When La₃ScAg₄ (space group Im3̄m) is calculated with PET-OMat-S (machine-learned potential), the bulk modulus B is 54 GPa.
When WSeTe (space group P-6m2) is calculated with PET-MAD-S 1.6+D3(BJ) (machine-learned potential), the bulk modulus B is 39 GPa.
We ran PBE+D3(BJ) on InGaS2 (space group P-6m2) and found that its bulk modulus B is 31 GPa.
We ran DFT (PBE) on Li₂SnTeO₆ (space group R3) and found that its bulk modulus B is 125 GPa.
When RuWO5 (space group Amm2) is calculated with SevenNet-l3i5 (machine-learned potential), the bulk modulus B is 177 GPa.
We ran DFT (PBEsol) on RuNiSi₄ (space group P4/mmm) and found that its bulk modulus B is 170 GPa.
We ran PW91 on rock-salt YS (space group Fm3̄m) and found that its bulk modulus B is 95 GPa. Experimentally, YS (Fm-3m) has a bulk modulus of 93 GPa.
When cubic SrSnO₃ (space group Pm3̄m) is calculated with DFT (PBEsol), the bulk modulus B is 151 GPa.
When FeCo₂Pd₄ (space group R3̄m) is calculated with EAM (force field), the bulk modulus B is 188 GPa.
We ran GFN1-xTB (tight binding) on Ga₄AlAs₅ (space group I4̄m2) and found that its bulk modulus B is 54 GPa.
We ran PET-OMAD-S (machine-learned potential) on YSc₂In₂N₅ (space group Amm2) and found that its bulk modulus B is 177 GPa.
We ran DFT (PBE) on SiGe (space group P3m1) and found that its bulk modulus B is 74 GPa.
When Si (space group Ia-3) is calculated with GFN1-xTB (tight binding), the bulk modulus B is 72 GPa. Experimentally, it has a bulk modulus of 117 GPa (Si-III (bc8), pressure derivative fixed at 5, compression).
We ran PET-OMat-S (machine-learned potential) on NbWV₂O₈ (space group P2/m) (remark: doubtful: it relaxed to a cell whose proportions differ from the given one's by over 8%) and found that its bulk modulus B is 201 GPa.
We ran PW91 on L12 Pt₃Fe (remark: not the ground state) and found that its bulk modulus B is 223 GPa.
We ran MACE-MPA-0+D3(BJ) (machine-learned potential) on KBiHf₂O₆ (space group Amm2) and found that its bulk modulus B is 140 GPa.